Calculated properties

Crystal	Symmetry	Theory	Result
Ca$_2$NiMnO$_6$	No. 149	hybrid DFT (HSE06)	highest Mn on-site moment magnitude within atom-centered spheres 2.59 Bohr magnetons
Rb$_2$LiCrO$_4$	No. 70	hybrid DFT (HSE06)	highest Cr on-site moment magnitude within atom-centered spheres 0.77 Bohr magnetons
TlBiMnF$_6$	No. 163	hybrid DFT (HSE06)	highest Mn on-site moment magnitude within atom-centered spheres 4.29 Bohr magnetons
Na2Li3FeO4	Pnnm	hybrid DFT (HSE06)	highest Fe on-site moment magnitude within atom-centered spheres 3.74 Bohr magnetons; highest O on-site moment magnitude within atom-centered spheres 0.20 Bohr magnetons
NaWCl6	C2/c	hybrid DFT (HSE06)	highest W on-site moment magnitude within atom-centered spheres 0.59 Bohr magnetons
CsNaMnCl$_6$	No. 149	hybrid DFT (HSE06)	highest Mn on-site moment magnitude within atom-centered spheres 3.17 Bohr magnetons
Cu3Ni3S8	R-3m	hybrid DFT (HSE06)	highest Ni on-site moment magnitude within atom-centered spheres 0.87 Bohr magnetons; highest Cu on-site moment magnitude within atom-centered spheres 0.55 Bohr magnetons; highest S on-site moment magnitude within atom-centered spheres 0.12 Bohr magnetons
tetragonal IrCs2I2Cl4	No. 139	hybrid DFT (HSE06)	highest Ir on-site moment magnitude within atom-centered spheres 0.45 Bohr magnetons; highest I on-site moment magnitude within atom-centered spheres 0.10 Bohr magnetons
Fe2OF2	C2/c	hybrid DFT (HSE06)	highest Fe on-site moment magnitude within atom-centered spheres 3.41 Bohr magnetons
InCrF$_6$	No. 148	hybrid DFT (HSE06)	highest Cr on-site moment magnitude within atom-centered spheres 2.44 Bohr magnetons
Ba3Al2MoO8	P-3m1	hybrid DFT (HSE06)	highest Mo on-site moment magnitude within atom-centered spheres 1.11 Bohr magnetons
C$_7$H$_6$CuN$_4$	No. 63	hybrid DFT (HSE06)	highest Cu on-site moment magnitude within atom-centered spheres 0.69 Bohr magnetons